Calculated properties

HSE06 on r²SCAN geometries gives an O atom (bonded to 3 In; 3.18 Å from the defect) at an O vacancy (charge +2; the missing O was bonded to 3 In and 1 Ga; nearest metals In at 2.3 Å, In at 2.4 Å, Ga at 2.4 Å, In at 2.5 Å and Ga at 3.7 Å) in non-crystalline In–Ga–Zn oxide with [In]:[Ga]:[Zn] = 3:2:1 (remark: such values missed their lab check; a learned potential made the glass) a quadrupole coupling C_Q of ¹⁷O of 5.14 MHz. r2SCAN gives an O atom (bonded to 1 Ga and 3 Zn; 3.04 Å from the defect) at interstitial H (charge -1; as H on metal; nearest metals Zn at 1.7 Å, Zn at 1.8 Å, Zn at 2.7 Å, Zn at 3.0 Å and Zn at 3.3 Å) in amorphous GaZnO_x (Ga/Zn = 1/2) (remark: such values missed their lab check; a learned potential made the glass; usually not the lowest form at this charge; includes a lasting rearrangement of the glass; the sign means little, as η is near 1) a quadrupole coupling C_Q of ¹⁷O of 3.37 MHz and a field-gradient asymmetry η of 0.94. r2SCAN predicts that an O atom (bonded to 1 In and 3 Zn; 3.96 Å from the defect) at interstitial H (charge -1; as a hydroxyl; nearest metals Zn at 2.4 Å, In at 2.6 Å, Ga at 2.6 Å, Ga at 2.6 Å and Zn at 2.7 Å) in non-crystalline In–Ga–Zn oxide with [In]:[Ga]:[Zn] = 1:3:6 (remark: not checked against measurements; a learned potential made the glass; metals trap two of the electrons, and in HSE06 such forms are almost never as stable as charge +1; without the cell's charged background, about 0.2 eV higher per unit of positive charge; with the core hole its sign may differ) has an initial-state O 1s binding-energy shift (relative to its element's mean in the defect-free film) of 0.17 eV and an initial-state O 1s binding-energy shift (relative to the same atom without the defect) of 0.02 eV. RPBE//rev-vdW-DF2 gives the reaction Hf(NH3)Cp2Cl2* → HfCp2Cl2* + NH3* on Hf/N-terminated HfN(100) (remark: this method puts whole depositions too far uphill) a reaction energy (each species adsorbed separately) of -1.35 eV. harmonic transition-state theory on r²SCAN+rVV10//rev-vdW-DF2 gives the reaction CHCHO* + O* → CHCO* + OH* on the Rh(100) surface (remark: the same calculation in rev-vdW-DF2 missed its lab check on barriers) a log10 of the forward rate constant in s⁻¹ (200 °C, per site at unit coverages) of -4.1, a log10 of the forward rate constant in s⁻¹ (300 °C, per site at unit coverages) of -1.1, a log10 of the forward rate constant in s⁻¹ (400 °C, per site at unit coverages) of 1.0 and a log10 of the backward rate constant in s⁻¹ (300 °C, per site at unit coverages) of -2.7. DD-RSH-CAM predicts that Pt replacing B in zinc-blende BP (F-43m) has a distance from the Pt atom to its nearest neighbour, P (charge 0) of 2.19 Å, a displacement of the Pt atom from the lattice site (charge 0) of 0.23 Å, a distance from the Pt atom to its nearest neighbour, P (charge -1) of 2.19 Å and a displacement of the Pt atom from the lattice site (charge -1) of 0.19 Å. rev-vdW-DF2 predicts that the reaction Al(CH3)2* → Al(CH3)* + CH3* on Al-terminated D0₂₃-ZrAl3(110) has a Al-C distance in the transition state (breaking bond) of 2.52 Å, a magnitude of the transition state's imaginary frequency (rigid slab) of 51 cm-1, a net Bader charge on the adsorbate in the transition state of -0.65 e and a zero-point correction to the forward barrier of -0.01 eV. r2SCAN predicts that Ag replacing Zn in MgSe4Zn3 (P-43m) (an ordered alloy) (remark: this charge state isn't settled) has a Bader charge of the Ag atom (defect charge +1) of 0.40 e. HSE06 gives a C atom (bonded to 1 C at 1.58 Å and 3 Si at 1.91 to 1.95 Å; 1.7 Å from the defect's centre; 3.2 Å into the 4H-SiC from the interface at the C face (000-1) of 4H-SiC) at a Si vacancy (charge +1; spin moment 1 μB; 3.8 Å into the 4H-SiC from the interface at the C face (000-1) of 4H-SiC) in a stack of SiO2/4H-SiC (polar faces) (remark: one small model of the interface; atoms move off their sites) an intrinsic-atomic-orbital (IAO) charge of C (ground state) of -0.75 e. binary-encounter-Bethe (BEB) theory on G0W0 levels//ωB97X-D3(BJ) predicts that gaseous GaMe2(SiMe3) (name: dimethyl(trimethylsilyl)gallium) (remark: not checked against measurements) has an electron energy at the peak of the ionization cross section of 68 eV. HISS predicts that an N vacancy plus O close to the interface between Si3N4 and a polar face of GaN (1.5 Å into the amorphous Si3N4 from interface 1, the Ga face, (0001), of GaN against Si3N4) (remark: one site in one model; the defect moves or rebonds away from this site; not checked against measurements) has a passivation reaction energy (negative if exothermic) exchanging atoms with O2 molecules (Fermi level at mid-gap of GaN) of -5.41 eV and a passivation reaction energy (negative if exothermic) from H2O, releasing H2 (Fermi level at mid-gap of GaN) of -2.65 eV. a mean-field microkinetic model on r²SCAN+rVV10//rev-vdW-DF2 (worse than guessing on published processes) gives thermal Ir ALD on Ir(211) with CpIr(butadiene) as the precursor and N2H4 as the co-reactant (doses: 10 Pa for 2 s then 100 Pa for 10 s, with 5 s purges) (remark: this model missed its lab check; every site acts as a step edge in the model; the precursor already loosens a ligand as it lands; the model has no sink for the precursor's carbon, so any that stays limits growth; self-limited growth) a net Ir growth per cycle (400 °C) of 4.2 atoms/nm². rev-vdW-DF2 predicts that Ni_4 adsorbed on pristine rutile TiO2(110) (unreacted with the surface) (remark: the same calculation in r2SCAN+rVV10 missed its lab check; depends on the slab's thickness) has an energy of the heaped or upright form less the flat-lying form of -0.35 eV. HSE06 on r²SCAN geometries predicts that Ti migration by the interstitial mechanism in IrO2 (P42/mnm) (remark: not checked against measurements; a structure wasn't relaxed in its final electronic state; a hybrid on so coarse a k-mesh is unreliable in a metal) has a migration barrier (along [001]) of 0.03 eV. PBEsol ΔSCF on r²SCAN+rVV10 geometries gives a C atom (in C4MoO4; bonded to O and Mo) of reacted Mo(CO)6 (split into C4MoO4 (on Ti), C (on Ti), O (on Ti) and CO (on Ti)) on bare Ti(0001) (coverage 0.84 per nm²) (remark: not checked against measurements; other products may be lower) a core-level C 1s binding-energy shift (relative to C bonded to O and Mo in gaseous hexacarbonylmolybdenum, after adding the adsorbate-free surface's work function) of -3.42 eV. HISS + transition-state theory with a kT/h prefactor gives a normal Si–Si bond in the vicinity of the Si0.5Ge0.5(001)/SiO2 interface (Si0.5Ge0.5 at the in-plane lattice constant of Si) (1.6 Å into the Si0.5Ge0.5 from interface 1, total charge 0, reaction: Si-Si + NH3 → Si-NH2 + H-Si) (remark: one path at one site in one model; the bonds that change differ from those named; an end point may not be fully relaxed; the start differs between HSE06 and r2SCAN; not checked against measurements) a log10 of the zero-point-corrected forward rate per second (at 125 °C) of -20.3 and a log10 of the zero-point-corrected forward rate per second (at 400 °C) of -6.5. HSE06 on r²SCAN geometries predicts that interstitial W in amorphous HfO2 (charge +5, mean over cells) (remark: not checked against measurements; a learned potential made the glass; a saddle is unconfirmed; a lower path may be missing) has a barrier to migrate 10 Å from its lowest site of 6.93 eV. r²SCAN molecular dynamics predicts that one impact of a neutral 25 eV Kr atom on Mo(110) without adsorbates (incident along the normal, on a line that passes 0.87 Å from Mo at the top and 0.84 Å from Mo 2.1 Å below the top, slab at 0 K, depths below the host's highest atom, negative above it) (remark: one trajectory, not a mean) has a depth of the projectile (at 51.2 fs) of -1.09 Å, a depth of the projectile (at 77 fs) of -1.07 Å, a depth of the projectile (at 104.4 fs) of -1.61 Å, a depth of the projectile (at 130.3 fs) of -2.25 Å, a depth of the projectile (at 179.2 fs) of -3.50 Å and a depth of the projectile (at 203.5 fs) of -4.12 Å. DD-PBE0 on HSE06 geometries predicts that the complex formed by Y replacing Al and Li replacing Al in AlN (charge -1, spin 1/2, about Cs symmetry, nucleus: Al with 4 N at 1.87 to 1.90 Å, 3.09 Å from the atom with the most spin) (remark: the isotropic part lacks core polarization) has an isotropic ²⁷Al hyperfine coupling a of 3.52 MHz and an axial ²⁷Al hyperfine coupling b (A∥ = a + 2b) of 0.40 MHz. r²SCAN+rVV10 gives perovskite BaTiO3 with 2 K for Ba and 2 Ta for Ti per 8 formula units (one quasi-random cell, stress-free, space group Cm) (remark: not checked against measurements) a mean bond length of K of 2.846 Å, a shortest bond of K of 2.807 Å, an effective coordination number of K of 12.0, a largest displacement of K from its ideal site of 0.07 Å, a mean bond length of Ba of 2.824 Å and a shortest bond of Ba of 2.715 Å. HSE06+D3(BJ) gives an O vacancy decorated with 2 H atoms in the interfacial region of amorphous HfO2 on monolayer WS2 (1.1 Å into the amorphous HfO2 from interface 1) (remark: one site in one model; shallow levels aren't counted; the passivant doesn't stay bonded at the defect; the defect moves or rebonds away from this site) a stable charge with the Fermi level at the VBM of monolayer WS2 of 4 e and a stable charge with the Fermi level at the CBM of monolayer WS2 of 2 e. r2SCAN gives Si on C's site at the C core of the basal 90° Shockley partial in SiC (P63mc) (4H polytype, Burgers vector 1/3⟨1-100⟩, line along ⟨11-20⟩, glide plane (0001), core structure: glide set, with the double-period reconstruction, one defect per 12.3 Å of line) a distance from Si to its nearest atom (at the core, charge 0) of 1.86 Å, a Löwdin charge of Si (at the core, charge 0) of 0.24 e, a distance of its best site from the core's centre (charge 0) of 0.7 Å and an excess Voronoi volume of its best site in the clean core (charge 0) of -5.6 %. HSE06 predicts that interstitial O near the interface of amorphous HfO2 on amorphous InGaZnO4 (0.7 Å into the amorphous InGaZnO4 from interface 1, bonded to 1 In + 1 O at charge +1, bonded to 1 Ga + 1 In + 1 Zn at charge -2) (remark: one site in one model; a metastable level; the glass itself may hold the carrier; includes a wider rearrangement of the stack; the defect moves or rebonds away from this site; not converged with the cell's size; its depth differs with its charge; this method missed its lab check) has a transition level above valence band of amorphous InGaZnO4 (-1/-2) of 1.92 eV, a transition level below conduction band of amorphous InGaZnO4 (-1/-2) of 0.70 eV, a transition level above valence band of amorphous HfO2 (-1/-2) of 1.66 eV and a transition level below conduction band of amorphous HfO2 (-1/-2) of 3.89 eV. r2SCAN gives ordered P-for-Ge substitution (1 per 16 Ge sites) in Ge (Fd-3m) (neutral Ge15P cell of symmetry R3m, in tension along [111], other stresses relaxed) a transverse strain (along [1-10], at 1% tensile strain) of -0.3 %, a transverse strain (along [1-10], at 2.5% tensile strain) of -0.6 %, a transverse strain (along [1-10], at 5% tensile strain) of -1.0 %, a transverse strain (along [1-10], at 7.5% tensile strain) of -1.3 %, a transverse strain (along [1-10], at 10% tensile strain) of -1.6 % and a transverse strain (along [1-10], at 12.5% tensile strain) of -1.8 %.